Crystal, Space group, System, Theory, Remark, Result
tetragonal ordered FeGa0.2Al0.8, P4/mmm, "(110) face, d_slab = 8.1 Å", GGA-PBEsol, -, density of states within about 0.2 eV of the Fermi level 0.928 states/eV per atom; spin polarisation near the Fermi level -57.32 %; largest spin moment on one atom 2.042 μB
monoclinic IrCo2, C2/m, -, TM, -, density of states within about 0.2 eV of the Fermi level 1.096 states/eV per atom; spin polarisation near the Fermi level -19.48 %; largest spin moment on one atom 1.830 μB
tetragonal CaCoMnGe2, I-4m2, "(100) face, d_slab = 5.9 Å", HSE06, -, density of states within about 0.2 eV of the Fermi level 0.240 states/eV per atom; largest spin moment on one atom 3.841 μB
Sr2PdAg, P4/mmm, "(110) surface, 7.9 Å film", HISS, doubtful, density of states within about 0.2 eV of the Fermi level 0.384 states/eV per atom